With r²SCAN, we obtain for orthorhombic BiTiZr (Cmcm) a quadrupole coupling size (Ti) of 8.19 MHz, a highest NQR line (Ti) of 1.74 MHz, a field gradient Vzz (Bi) of -14.5 ×10²¹ V/m², a field gradient's asymmetry (Bi) of 0.18, a quadrupole coupling size (Bi) of 148 MHz and a highest NQR line (Bi) of 24.7 MHz.

With r2SCAN+U, we obtain for monoclinic Ca$_2$CoO$_6$Ti (P2$_1$/c) a quadrupole coupling size (Co) of 135 MHz, a highest NQR line (Co) of 28.7 MHz, a field gradient Vzz (Ti) of 0.40 ×10²¹ V/m², a field gradient's asymmetry (Ti) of 0.31, a quadrupole coupling size (Ti) of 2.41 MHz and a highest NQR line (Ti) of 0.510 MHz.

With r²SCAN, we obtain for tetragonal Au$_3$Ge$_4$La$_2$Sc (P-4m2) a quadrupole coupling size (Sc) of 5.28 MHz and a highest NQR line (Sc) of 1.13 MHz.

Calculations on tetragonal Al$_2$MgSc$_6$ (P4$_2$/mnm) with r²SCAN yield a quadrupole coupling size (Al) of 0.751 MHz and a highest NQR line (Al) of 0.219 MHz.

Calculations on maricite-type sodium manganese(II) phosphate with r2SCAN+U yield a quadrupole coupling size (Mn) of 53.1 MHz, a highest NQR line (Mn) of 14.3 MHz, a field gradient Vzz (P) of 0.73 ×10²¹ V/m² and a field gradient's asymmetry (P) of 0.22.

With r²SCAN, we obtain for tetragonal AlCuNi$_6$ (P4/mmm) a quadrupole coupling size (Al) of 0.784 MHz and a highest NQR line (Al) of 0.235 MHz.

Calculations on SrNbH5 (Pnnm) with r²SCAN yield a quadrupole coupling size (Nb) of 36.4 MHz and a highest NQR line (Nb) of 6.05 MHz.

With r2SCAN+rVV10, we obtain for rhombohedral AlBaCaPd (R3m) a quadrupole coupling size (Ca) of 0.248 MHz, a highest NQR line (Ca) of 0.053 MHz, a field gradient Vzz (Pd) of 2.25 ×10²¹ V/m², a field gradient's asymmetry (Pd) of 0.00, a quadrupole coupling size (Pd) of 35.8 MHz and a highest NQR line (Pd) of 10.8 MHz.

Calculations on tetragonal C$_8$H$_9$F$_8$N$_4$NiSb (P4/nmm) with r2SCAN+rVV10 yield a quadrupole coupling size (N) of 3.60 MHz and a highest NQR line (N) of 3.10 MHz.

With r²SCAN, we obtain for monoclinic Li$_2$ZnGeO$_4$ (lithium zinc orthogermanate) (Pc) a quadrupole coupling size (Ge) of 3.61 MHz and a highest NQR line (Ge) of 0.591 MHz.

Calculations on tetragonal Au$_4$Ba$_2$MgSn$_3$ (P-4m2) with r²SCAN yield a quadrupole coupling size (Mg) of 6.28 MHz and a highest NQR line (Mg) of 1.89 MHz.

Calculations on orthorhombic Br$_2$ClInSn (Imm2) with r2SCAN+rVV10 yield a quadrupole coupling size (Cl) of 23.9 MHz and a highest NQR line (Cl) of 13.0 MHz.